Crystal, Symmetry, Case, Theory, Volume [Å3/atom]
SbGaSe2Te, C2/m, +3% biaxial strain in the (100) plane, r²SCAN+D3(BJ), 27